Simulation summary

FeBaRbH6 [No. 216] by r2SCAN -> electrons per atom (filled shells, H 1s) 1.4, band centre from the valence band top (filled shells, H 1s) -3.04 eV
Al3Fe2La [No. 191] by r2SCAN -> electrons per atom (filled shells, Al 3p) 2.4, band centre from the Fermi level (filled shells, Al 3p) -3.16 eV
PdFe2O [No. 8] by r2SCAN -> electrons per atom (filled shells, Fe 3d) 6.4, band centre from the Fermi level (filled shells, Fe 3d) -3.52 eV, electrons per atom (filled shells, Pd 4d) 9.4, band centre from the Fermi level (filled shells, Pd 4d) -2.92 eV, electrons per atom (filled shells, O 2p) 5.1, band centre from the Fermi level (filled shells, O 2p) -6.18 eV
Rb6OCl3 [R-3c] by r2SCAN+rVV10 -> electrons per atom (filled shells, Rb 4p) 5.9, band centre from the valence band top (filled shells, Rb 4p) -12.76 eV, electrons per atom (filled shells, O 2p) 5.4, band centre from the valence band top (filled shells, O 2p) -1.60 eV, electrons per atom (filled shells, Cl 3p) 5.7, band centre from the valence band top (filled shells, Cl 3p) -5.16 eV
Na2CePuSe4 [P2/m] by r2SCAN+rVV10 -> electrons per atom (filled shells, Ce 5d) 1.8, electrons per atom (filled shells, Ce 4f) 1.2, band centre from the valence band top (filled shells, Ce 4f) -0.26 eV, electrons per atom (filled shells, Pu 6d) 2.0, electrons per atom (filled shells, Pu 5f) 5.3, band centre from the valence band top (filled shells, Pu 5f) -1.14 eV
Hf2FeCoIr2In2 [P-4m2] by r2SCAN -> electrons per atom (filled shells, Hf 5d) 3.1, band centre from the Fermi level (filled shells, Hf 5d) -2.81 eV, electrons per atom (filled shells, Fe 3d) 6.8, band centre from the Fermi level (filled shells, Fe 3d) -2.27 eV, electrons per atom (filled shells, Co 3d) 7.8, band centre from the Fermi level (filled shells, Co 3d) -2.10 eV
ReYbSr2O6 [No. 225] by r2SCAN -> electrons per atom (filled shells, Yb 5d) 1.3, band centre from the Fermi level (filled shells, Yb 5d) -5.21 eV, electrons per atom (filled shells, Yb 4f) 13.3, band centre from the Fermi level (filled shells, Yb 4f) -1.27 eV, electrons per atom (filled shells, Re 5d) 4.2, band centre from the Fermi level (filled shells, Re 5d) -5.68 eV
CuPd4Ni3 [No. 12] by r2SCAN -> electrons per atom (filled shells, Ni 3d) 8.7, band centre from the Fermi level (filled shells, Ni 3d) -2.10 eV, electrons per atom (filled shells, Pd 4d) 9.4, band centre from the Fermi level (filled shells, Pd 4d) -3.10 eV, electrons per atom (filled shells, Cu 3d) 9.8, band centre from the Fermi level (filled shells, Cu 3d) -2.35 eV
NiBa3O4 [No. 148] by r2SCAN+U -> electrons per atom (filled shells, Ba 5p) 5.9, band centre from the valence band top (filled shells, Ba 5p) -11.27 eV, electrons per atom (filled shells, Ni 3d) 8.2, band centre from the valence band top (filled shells, Ni 3d) -3.13 eV, electrons per atom (filled shells, O 2p) 5.4, band centre from the valence band top (filled shells, O 2p) -1.69 eV
InRb6S4 [No. 186] by r2SCAN+rVV10 -> electrons per atom (filled shells, Rb 4p) 6.0, band centre from the valence band top (filled shells, Rb 4p) -13.34 eV, electrons per atom (filled shells, In 5s) 1.0, band centre from the valence band top (filled shells, In 5s) -8.20 eV, electrons per atom (filled shells, In 5p) 1.7, electrons per atom (filled shells, S 3p) 5.2
L12 Pd3Yb by r2SCAN -> electrons per atom (filled shells, Yb 5d) 2.0, band centre from the Fermi level (filled shells, Yb 5d) -2.75 eV, electrons per atom (filled shells, Yb 4f) 13.4, band centre from the Fermi level (filled shells, Yb 4f) -1.29 eV, electrons per atom (filled shells, Pd 4d) 9.4, band centre from the Fermi level (filled shells, Pd 4d) -2.42 eV
Bi2Ca5As [No. 62] by r2SCAN+rVV10 -> electrons per atom (filled shells, Bi 6s) 1.8, band centre from the valence band top (filled shells, Bi 6s) -10.56 eV, electrons per atom (filled shells, Bi 6p) 4.9, band centre from the valence band top (filled shells, Bi 6p) -2.00 eV, electrons per atom (filled shells, As 4s) 1.8, band centre from the valence band top (filled shells, As 4s) -10.46 eV